{"compound": "orthorhombic RhRuMoW", "space_group": "No. 47", "method": "r2SCAN", "imaginary part of the dielectric constant due to interband transitions at 3 eV": 30, "imaginary part of the dielectric constant due to interband transitions at 5 eV": 15}